Computed values

When the aqueous cleavage of the Si-Si bond of SiH2(OH)-SiH3 (a cluster model of silicon) by OH⁻ with N(CH3)4⁺ (3 further explicit waters, etchant at 1 mol/L, its parts already together, associative path) is calculated with PBE0-D3(BJ)/SMD//B3LYP-D4 (remark: this method missed its lab check), the Gibbs energy barrier at 25 °C (largest rise from the reactants or any minimum reached first) is 58.7 kJ/mol and the log10 of the Eyring rate per bond in s⁻¹ (25 °C, 1 mol/L of preassociated etchant) is 2.5.